Calculated properties

trigonal WMoSSe3 (P3m1) by PBE+D3(BJ) → E_f -0.7 eV atom⁻¹
monoclinic MoCrGe2S2 (P2/m) by GGA-PBEsol (remark: not the ground state) → average nearest-neighbor distance at the 3-coordinate Ge site 2.593 Å
orthorhombic NbVN2 (Pmm2) by GGA-PBEsol → bulk modulus 339 GPa
TaMoCo4Ni2 (Amm2) by DFT-LDA → maximum first-shell bond length around nickel 2.612 Å
orthorhombic Zr3Ge3N8 (Imm2) by HSE06@PBE → calculated band gap 1.7 eV
BaMnO3 (R3m), +3% biaxial strain in the (0001) plane by optB88-vdW (remark: doubtful) → m_h* (harmonic average over directions) 3.495 m_0
zincblende AlAs, -1.5% biaxial strain in the (110) plane by GGA-PBEsol → static dielectric constant κ 11 [measured: unstrained AlAs (zincblende, F-43m): static permittivity = 10.1 (298 K)]
hexagonal Cu4Zn (P-6m2), +1.8% shear strain between [0001] and [11-20] by PET-OMAD-S (machine-learned potential) → E(ε) − E(0) 0.534 meV/atom, stress in shear 0.804 GPa
trigonal MgGeN2 (P3m1), at 12 GPa by GGA-PBEsol (remark: without LO-TO splitting) → highest phonon wavenumber at q = 0 (without LO–TO splitting) 867 1/cm
hexagonal Ge3C (P63mc) by optB88-vdW → electronic density of states near the Fermi level (within about 0.2 eV) 0.179 states/eV per atom
Sn3S2Te3Se, free-standing 2D crystal by PW91 (remark: doubtful) → ionization potential (IP) 5.5 eV
TiSi2 (I4/mmm) by PW91 → electronic density of states near the Fermi level (within about 0.2 eV) 0.765 states/eV per atom, mean Fermi speed 4.352 10⁵ m/s